Simulation summary

tetragonal Hf2Au in I4/mmm / WC / electronic density of states near the Fermi level (within about 0.2 eV) 0.364 states/eV per atom / mean carrier speed at the Fermi energy 4.940 10⁵ m/s
bcc indium, (111) surface plane, 20.4 Å film / DFT-PBE (remark: doubtful) / electronic density of states near the Fermi level (within about 0.2 eV) 0.442 states/eV per atom
Cu3Au-type VPt3, (111) surface plane, 4.5 Å film / DFT-PBEsol / electronic density of states near the Fermi level (within about 0.2 eV) 0.994 states/eV per atom / spin polarization near E_F 11.30 % / largest local magnetic moment (spin contribution) 0.139 μB
rhombohedral AuInSn in R-3m / DFT-r2SCAN / electronic density of states near the Fermi level (within about 0.2 eV) 0.339 states/eV per atom
monoclinic HfTaPtSe6 in Cm / PBE+D3(BJ) (remark: doubtful) / electronic density of states near the Fermi level (within about 0.2 eV) 0.417 states/eV per atom
fluorite-type LuH2 in Fm-3m, (110) surface, 14.2 Å film / revPBE+D3(BJ) / electronic density of states near the Fermi level (within about 0.2 eV) 0.213 states/eV per atom
hexagonal Ir2GaPb in P-6m2, (11-20) surface plane, 7.9 Å film / PW91 / electronic density of states near the Fermi level (within about 0.2 eV) 0.854 states/eV per atom
L11 NiCu, (11-20) surface plane, 6.2 Å film / RPBE / electronic density of states near the Fermi level (within about 0.2 eV) 1.025 states/eV per atom